Relaxed structures from a DFT study of the gas-phase protolysis Pt(CH3)(NH2)2Cp + NH3 → Pt(NH2)3Cp + CH4

They can include metastable forms and fragments. Learned potentials proposed many of the starting structures.

A free molecule (5 C, 11 H, 3 N and 1 Pt atoms, singlet), relaxed in ωB97X-D3(BJ):
20
pbc="F F F"
Pt 0.22 -0.194 0.06
C -1.844 0.426 0.675
H -2.409 -0.054 1.472
C -0.998 1.579 0.81
H -0.72 2.055 1.75
C -0.485 1.911 -0.465
H 0.202 2.726 -0.688
C -1.051 0.985 -1.425
H -0.863 0.977 -2.498
C -1.901 0.1 -0.724
H -2.433 -0.748 -1.155
N 0.208 -2.194 -0.125
H 1.175 -2.43 -0.345
H 0.059 -2.587 0.803
N 1.324 -0.365 1.728
H 0.958 -1.155 2.257
H 2.23 -0.689 1.39
N 2.022 -0.365 -0.859
H 1.838 -0.526 -1.846
H 2.468 0.548 -0.816

A free molecule (5 C, 11 H, 3 N and 1 Pt atoms, triplet), relaxed in ωB97X-D3(BJ):
20
pbc="F F F"
Pt -0.333 0.597 0.708
C 1.328 -1.172 -1.845
H 2.194 -1.154 -2.509
C 0.086 -0.586 -2.106
H -0.198 -0.04 -3.008
C -0.784 -0.787 -0.946
H -1.872 -0.761 -1.014
C -0.026 -1.503 0.019
H -0.428 -2.104 0.836
C 1.293 -1.733 -0.56
H 2.115 -2.241 -0.053
N -1.972 0.023 1.558
H -2.339 0.492 2.373
H -2.451 -0.848 1.381
N 1.326 1.269 -0.001
H 1.79 2.062 0.417
H 1.883 0.809 -0.706
N -0.354 2.202 1.885
H 0.04 3.016 1.426
H -1.3 2.458 2.145

The reactants' complex (6 C, 15 H, 3 N and 1 Pt atoms, singlet), relaxed in ωB97X-D3(BJ):
25
pbc="F F F"
Pt 0.54 -0.617 -0.266
C 2.084 0.639 0.007
H 2.688 0.651 -0.91
H 2.697 0.288 0.851
H 1.695 1.646 0.209
C -2.053 -0.051 -0.873
H -2.222 -0.863 -1.583
C -0.899 0.865 -0.916
H -0.54 1.241 -1.882
C -1.156 1.83 0.162
H -0.528 2.697 0.385
C -2.279 1.45 0.85
H -2.696 1.945 1.731
C -2.83 0.264 0.215
H -3.722 -0.273 0.545
N 1.69 -2.164 0.421
H 2.68 -1.93 0.424
H 1.615 -2.94 -0.233
N 0.826 -1.117 -2.128
H 1.72 -1.567 -2.293
H 0.728 -0.368 -2.803
N 0.047 -0.411 1.778
H 0.431 -1.263 2.187
H 0.448 0.403 2.232
H -0.963 -0.357 1.892
